Computed values

Formula, Space group, Theory, Result, measured
Mn₂CoSn₂, "Ibam, No. 72", r2SCAN, net magnetization 0.00 μB/atom, -
LuRhBe, "P6₃/mmc, No. 194", r2SCAN, formation energy per atom -0.64 eV per atom, -
Tl₂PbGeS₄, "Cc, No. 9", r²SCAN+rVV10, calculated smallest valence-to-conduction band separation at the same k-point 2.03 eV, -
Cs5K2Pb8, R-3m, r2SCAN, max. atomic moment 0.05 Bohr magnetons; magnetic polarization J 0.01 T; magnitude of the spin polarization at the Fermi level 50 %; FM stabilisation energy against the most favourable competing order 3 meV per magnetic atom, -
Pb₂O₃, "R3̄c, No. 167", r2SCAN, density ρ 8.55 g/cm^3; E_compound − E_competing phases 30 meV/atom; cohesive energy Ec 3.91 eV per atom, "Pb2O3 (monoclinic, P21/c): density 10.05 g/cm³"
SrAlGeH, P-3m1, r²SCANh, calculated smallest valence-to-conduction band separation at the same k-point 1.21 eV; density ρ 3.99 g/cm^3; E_compound − E_competing phases 12 meV/atom, -
Sr₂PbTiO₆, "I4/m, No. 87", r²SCANh, formation energy per atom -2.66 eV per atom, -
Ni₂MnSe₄, "C2/m, No. 12", r²SCAN+rVV10, max. atomic moment 3.74 Bohr magnetons; magnetic polarization J 0.19 T; magnitude of the spin polarization at the Fermi level 40 %; FM stabilisation energy against the most favourable competing order 14 meV per magnetic atom, -